The band of the antisymmetric C-H stretch of CH3 bonded to C (6 modes per cell) at the reacting site after the step O-H* + Si(OEt)4 → O-Si(OEt)3* + EtOH on a-InGaZnO$_{4}$ with 6.9 surface OH sites per nm² (A$_{cell}$ = 1.2 nm²) was studied in r2SCAN+rVV10 (remark: one small patch, and a learned potential made the glass; the product may have lower forms), where its mean bond distance of the stretching bonds equals 1.094 angstrom and its longitudinal interatomic force constant (Cartesian IFC) of the bond equals 29.7 eV/Å².